Calculated properties

HSE06 gives the (Cd_Ga + P_N) complex in hexagonal gallium(III) nitride (charge 0, spin 1/2, about Cs symmetry, nucleus: Ga with 4 N at 1.92 to 1.96 Å, 5.04 Å from the atom with the most spin, mean of 2 alike) (remark: rough, as it's sensitive to the k-mesh; the isotropic part lacks core polarization) a principal value of A(⁶⁹Ga) closest to zero of -7.91 MHz, a ⁶⁹Ga A-tensor eigenvalue of intermediate magnitude of -12.1 MHz and a largest-magnitude principal value of the ⁶⁹Ga hyperfine tensor of -14.0 MHz.
HSE06 gives the (B_Ga + V_As) complex in zinc-blende gallium(III) arsenide (space group F-43m) (charge 0, spin 1/2, about Cs symmetry, nucleus: Ga with 4 As at 2.45 to 2.49 Å, 3.92 Å from the atom with the most spin, mean of 2 alike) (remark: this charge is never the stable one; the isotropic part lacks core polarization) a principal value of A(⁶⁹Ga) closest to zero of 47.4 MHz, a ⁶⁹Ga A-tensor eigenvalue of intermediate magnitude of 48.0 MHz and a largest-magnitude principal value of the ⁶⁹Ga hyperfine tensor of 51.4 MHz.